Formula & Symmetry & Case & Method & Remark & Highest Γ-point phonon frequency [1/cm] \\
\hline
AgAl & P-6m2 & +2.4% uniaxial strain along [0001] & SevenNet-0 (machine-learned potential) & without LO-TO splitting & 226 \\
Mg4GeSiO8 & C2/m & in the unit cell of Mg4SnSiO8 & DFT (PBE) & without LO-TO splitting & 671 \\
half-Heusler NiHfSi & - & -1.5% biaxial strain parallel to (001) & DFT (PBE) & without LO-TO splitting & 316 \\
GaSc6N7 & R-3m & - & PET-OMAD-S+D3(BJ) (machine-learned potential) & without LO-TO splitting & 677 \\
NiPtW2 & Pmmm & - & PET-OMat-S (machine-learned potential) & without LO-TO splitting & 211 \\
cubic PbHfO3 & Pm-3m & - & DFT (PBE) & without LO-TO splitting & 560 \\
Ca4PBiO & I4mm & - & DFT (r2SCAN) & without LO-TO splitting & 378 \\
La2O2Se & P-3m1 & - & DFT (PBEsol) & without LO-TO splitting & 387 \\
BaSrAs4O12 & P2/m & - & MACE-MPA-0+D3(BJ) (machine-learned potential) & without LO-TO splitting & 726 \\
Pt7Cd & Fm-3m & - & GFN1-xTB (tight binding) & without LO-TO splitting & 159 \\
NaLiS2 & P63/mmc & - & PET-OMat-S (machine-learned potential) & without LO-TO splitting & 405 \\
CdPbSeTe & R3m & - & DFT (r2SCAN) & without LO-TO splitting & 133 \\